DFT results

* CrRuFeGa (F-43m, no. 216): TM magnetic moment 0.3 μB per atom